Q: What does OFR2 give for BaPtH4 in #71?
A: The directionally averaged hole effective mass (harmonic mean) is 0.597 m₀.

Task: estimate the DFT (r2SCAN) result for Cd2Mg5Se7 in #160.
Answer: directionally averaged hole effective mass (harmonic mean) 0.553 m₀, Voigt–Reuss–Hill shear modulus 16.86 GPa, Hill-averaged Young's modulus 45.47 GPa, elastic stiffness coefficient c11 77.91 GPa and elastic stiffness coefficient c12 38.65 GPa

Q: What does PBEsol+D3(BJ) give for ordered Mg0.25Hg0.125Zn0.625Te in #156?
A: The directionally averaged hole effective mass (harmonic mean) is 0.265 m₀.

Q: What does v2-sregTM give for ordered Hf0.25Zr0.75Br2 in #160?
A: The directionally averaged hole effective mass (harmonic mean) is 0.620 m₀.

Q: What does optB88-vdW give for Hf2SnS2Se4 in #156?
A: The directionally averaged hole effective mass (harmonic mean) is 0.287 m₀.

Q: What does DFT-PBEsol give for CsNa2YCl6 in #146 (remark: doubtful)?
A: The directionally averaged hole effective mass (harmonic mean) is 2.577 m₀.

Q: What does WC give for Rb2CdF4 in #139?
A: The directionally averaged hole effective mass (harmonic mean) is 0.987 m₀.

Q: What does BEEF-vdW give for Ca2Y2AgAuTe6 in Amm2?
A: The directionally averaged hole effective mass (harmonic mean) is 0.380 m₀ and the excess enthalpy over a mechanical mixture of Cmcm CaYAgTe3 and Cmcm CaYAuTe3 is -0.345 meV per atom.

Q: What does DFT-PBEsol give for AuCu2VSe4 in #111?
A: The directionally averaged hole effective mass (harmonic mean) is 0.464 m₀, the Voigt–Reuss–Hill shear modulus is 20.72 GPa, the Hill-averaged Young's modulus is 52.90 GPa, the elastic stiffness coefficient c11 is 74.85 GPa and the elastic stiffness coefficient c12 is 19.75 GPa.

Task: estimate the mTASK result for K6S2Se in I4/mmm (remark: doubtful).
Answer: directionally averaged hole effective mass (harmonic mean) 6.045 m₀

Q: What does DFT-PBEsol give for BeCd3Se2Te2 in Cmm2?
A: The directionally averaged hole effective mass (harmonic mean) is 0.548 m₀, the Voigt–Reuss–Hill shear modulus is 19.02 GPa, the Hill-averaged Young's modulus is 50.74 GPa, the isotropic Poisson ratio (VRH) is 0.334 and the aggregate compressional wave velocity VP is 3.666 km s⁻¹.

Task: estimate the DFT-PBEsol result for Na2CdThTe4 in #10 (remark: doubtful).
Answer: directionally averaged hole effective mass (harmonic mean) 0.616 m₀

Q: What does r2SCAN+D3(BJ) give for PtS2O8 in #12 (remark: doubtful: it relaxed to a cell whose proportions differ from the given one's by over 8%)?
A: The directionally averaged hole effective mass (harmonic mean) is 4.680 m₀.

Task: estimate the DFT-PBEsol result for TaRuP in F-43m.
Answer: directionally averaged hole effective mass (harmonic mean) 0.626 m₀, Voigt–Reuss–Hill shear modulus 71.37 GPa, Hill-averaged Young's modulus 193.6 GPa, elastic stiffness coefficient c11 291.8 GPa and elastic stiffness coefficient c12 191.6 GPa

Task: estimate the DFT-PBEsol result for ScAuO2 in #194.
Answer: directionally averaged hole effective mass (harmonic mean) 0.606 m₀

Task: estimate the EV93 result for NaIn2Br3 in #71.
Answer: directionally averaged hole effective mass (harmonic mean) 0.621 m₀

Q: What does HSE06+D3(BJ) give for ordered Al2Se0.5S2.5 in #8?
A: The directionally averaged hole effective mass (harmonic mean) is 0.536 m₀, the Voigt–Reuss–Hill shear modulus is 30.17 GPa, the Hill-averaged Young's modulus is 75.69 GPa, the highest zone-center phonon frequency of the computed cell is 552.5 cm^-1, the excess enthalpy over a mechanical mixture of P3m1 Al2Se3 and P3m1 Al2S3 is 1.403 meV per atom and the isotropic Poisson ratio (VRH) is 0.254.

Task: estimate the DFT-PBEsol result for MgCN2 in #166 (at 8 GPa).
Answer: directionally averaged hole effective mass (harmonic mean) 1.102 m₀

Task: estimate the DFT (r2SCAN) result for Rb4H3Cl in Pm-3m.
Answer: directionally averaged hole effective mass (harmonic mean) 1.312 m₀, Voigt–Reuss–Hill shear modulus 8.53 GPa, Hill-averaged Young's modulus 21.23 GPa, highest zone-center phonon frequency of the computed cell 498.3 cm^-1, excess enthalpy over a mechanical mixture of Fm-3m RbCl and Fm-3m RbH 26.75 meV per atom and isotropic Poisson ratio (VRH) 0.244

Q: What does rev-vdW-DF2 give for ZnGeTe2 in P3m1?
A: The directionally averaged hole effective mass (harmonic mean) is 0.407 m₀, the Voigt–Reuss–Hill shear modulus is 21.95 GPa, the Hill-averaged Young's modulus is 56.05 GPa, the elastic stiffness coefficient c11 is 80.66 GPa and the elastic stiffness coefficient c12 is 26.34 GPa.

Task: estimate the TASK result for GeHfO4 in C2221 (remark: doubtful).
Answer: directionally averaged hole effective mass (harmonic mean) 2.827 m₀

Task: estimate the EV93 result for KPbF3 in Pmmn (remark: doubtful).
Answer: directionally averaged hole effective mass (harmonic mean) 2.658 m₀

Task: estimate the DFT (r2SCAN) result for Ca3SnTe4 in #121.
Answer: directionally averaged hole effective mass (harmonic mean) 1.028 m₀

Q: What does DFT (r2SCAN) give for Al4GaN3O3 in #25 (remark: doubtful)?
A: The directionally averaged hole effective mass (harmonic mean) is 2.014 m₀.